Calculated properties

DFT-LDA predicts that neutral V_Ga in GaIn4Mg5 (P4/mmm) (40-atom supercell) has a DOS near E_F (about ±0.4 eV) of 0.405 states/eV per atom. GGA-PBEsol gives Co6Ir6WMoTa2 (Imm2) a DOS near E_F (about ±0.4 eV) of 0.736 states/eV per atom, a VRH shear modulus G of 165.8 GPa, a VRH-averaged elastic modulus E of 425.1 GPa, a maximum phonon frequency at Γ (simulation cell) of 262.5 1/cm, a ΔE_mix vs. Amm2 TaWIr3Co3 and Amm2 TaMoIr3Co3 of 0.119 meV atom⁻¹ and a polycrystalline Poisson's ratio ν (Hill average) of 0.281. GGA-PBEsol predicts that Ge_Bi in BiPdTi6 (Pm-3) (1 out of 4) has a DOS near E_F (about ±0.4 eV) of 1.132 states/eV per atom. SG4 predicts that Te_Se (site 2 of 2) in Ti3S4Se2 (P3m1) (1 out of 8) has a DOS near E_F (about ±0.4 eV) of 0.305 states/eV per atom. r²SCAN predicts that W substituting for Sc (3-fold site) in Sc4GaN3 (P63/mmc) (12.5% W) has a DOS near E_F (about ±0.4 eV) of 0.281 states/eV per atom. r²SCAN+SOC predicts that a neutral Sn-on-In antisite (10-fold site) in Ba2Sr3In5Sn (P-6m2) (33-atom cell) has a DOS near E_F (about ±0.4 eV) of 0.361 states/eV per atom. HISS gives neutral V_In (site 1 of 3) in SnIn4Zn3Ba2 (P-4m2) (30-atom supercell) a DOS near E_F (about ±0.4 eV) of 0.315 states/eV per atom. HSE gives Sr_La in CoLa2CaO6 (R-3) (1 out of 8) a DOS near E_F (about ±0.4 eV) of 0.000 states/eV per atom, a total spin magnetic moment of the cell of 5 μ_B and a maximum atom-resolved spin moment of 1.862 μ_B. HSE predicts that neutral V_Sc in Pt6HfSc (P4/mmm) (32-atom supercell) has a DOS near E_F (about ±0.4 eV) of 0.481 states/eV per atom. HSE predicts that PtLaMg (P31m) has a DOS near E_F (about ±0.4 eV) of 0.613 states/eV per atom. HSE12s gives S_C in NbTa4C4 (I4/m) (1 out of 16) a DOS near E_F (about ±0.4 eV) of 0.290 states/eV per atom. GGA-PBEsol predicts that L21 Co2FeGe has a DOS near E_F (about ±0.4 eV) of 1.126 states/eV per atom and a maximum atom-resolved spin moment of 2.807 μ_B. GGA-PBEsol predicts that neutral V_Rh in Rh3La2Ge (R-3m) (24-atom supercell) has a DOS near E_F (about ±0.4 eV) of 0.588 states/eV per atom. r²SCAN+SOC predicts that AlCaSi (I4_1md) has a DOS near E_F (about ±0.4 eV) of 0.335 states/eV per atom. SG4 predicts that neutral V_Sc in ZnAg3Sc2Mg2 (P-4m2) (32-atom supercell) has a DOS near E_F (about ±0.4 eV) of 0.616 states/eV per atom. r²SCAN gives a neutral C vacancy (site 1 of 3) in HfZr4C5 (C2/m) (30-atom cell) a DOS near E_F (about ±0.4 eV) of 0.145 states/eV per atom.